DFT results

Crystal	Symmetry	Case	expt.	Theory	Remark	Result
CuAl3	C2/m	+2.4% uniaxial strain along [100], other dimensions held	-	GGA-PBE	-	density of states within about 0.2 eV of the Fermi level 0.357 states/eV per atom
SbGaSe2Te	#8	(100) plane strained biaxially by -1%	-	PBE+D3(BJ)	-	density of states within about 0.2 eV of the Fermi level 0.333 states/eV per atom; energy relative to the unstrained cell 1.306 meV/atom; mean in-plane stress, positive in tension -0.783 GPa
Mo7NbN8	#156	-	-	revPBE	-	calculated band gap 0.00 eV
SnCuO2	#129	-	-	MACE-MPA-0 (machine-learned potential)	-	elastic constant C44 8.67 GPa
Ge5Sn3	#156	(11-20) plane strained biaxially by -1%	-	GGA-PBE	-	strain normal to the (11-20) plane 0.596 %
alpha-trilithium hexahydroaluminate	-	uniaxially strained by +3% along [0001], zero transverse strain	-	HSE06@PBE	-	calculated smallest direct gap 4.831 eV
TiSiC2	R3m	-2% uniaxial strain along [0001]	-	GGA-PBE	without LO-TO splitting	top optical phonon 761 cm-1
h-BN	P63/mmc	+3.6% uniaxial strain along [1-100], other dimensions held	-	rev-vdW-DF2	-	energy relative to the unstrained cell 29.80 meV/atom; uniaxial stress, positive in tension 29.12 GPa
Li4Cu2GeSb	P-4m2	-	-	LAK	-	calculated band gap 0.00 eV
Mo2TiSiC4	#156	P3m1 atomic arrangement with 20% mixed pairs	-	SevenNet-l3i5 (machine-learned potential)	doubtful: it relaxed to a cell whose proportions differ from the given one's by over 8%	volume 12.4 Å³/atom
AlScYLaO6	#146	-	-	GGA-PBE	doubtful	mean electron mass 1.93 m_e
α-trisilicon tetranitride	-	under uniaxial strain of -0.8% in the [0001] direction	-	GGA-PBEsol	doubtful	hole mass (harmonic mean over directions) 1.326 m_e
SnAgCu2	#225	(001) plane strained biaxially by +2.25%	-	r²SCAN	-	calculated band gap 0.00 eV
K2V9O19	C2/m	-	-	r²SCAN	-	calculated gap between filled and empty bands at the mesh's k-points, which can be wider than the band gap (0 if under 0.1 eV) 0.00 eV
AuAl2Ag	#65	-	-	PET-OMat-S (machine-learned potential)	-	energy of formation -0.08 eV/atom
PbSi5N8	#82	-	-	GFN1-xTB (tight binding)	without LO-TO splitting	top optical phonon 885 cm-1
Ga4In4S3Se5	#156	-	-	r2SCAN+D3(BJ)	-	mean electron mass 0.16 m_e
Mg3Zn2CdSe6	P31m	-	-	GGA-PBEsol	-	hole mass (harmonic mean over directions) 0.328 m_e; shear modulus (Hill average) 17.57 GPa; Young's modulus (Hill average) 47.49 GPa; elastic constant C11 78.94 GPa; elastic constant C12 44.09 GPa
ScInN2	#156	-	-	GGA-PBEsol	doubtful	hole mass (harmonic mean over directions) 0.573 m_e
rutile-type iridium(IV) oxide	-	uniaxially strained by -3% along [110], zero transverse strain	unstrained IrO2 (rutile, P42/mnm): highest zone-centre phonon = 752 cm⁻¹ (A1g, highest of Raman-active modes only, Raman scattering)	GGA-PBEsol	without LO-TO splitting	top optical phonon 837 cm-1
24R-carborundum	-	-	SiC (cubic, F-43m): smallest direct gap = 6.0 eV (300 K)	RPBE	-	calculated smallest direct gap 2.827 eV
SnSSe	#156	-	-	PBE+D3(BJ)	-	energy of formation -0.45 eV/atom
Sb2STe2	-	sheet, +1.5% biaxial strain in its plane	-	PBE+D2	doubtful: the k-points may have missed a band edge, or a crossing of bands	calculated band gap 0.89 eV
GeSSe	-	two-dimensional crystal, +1% in-plane biaxial strain	-	LAK	doubtful	ionization energy 6.56 eV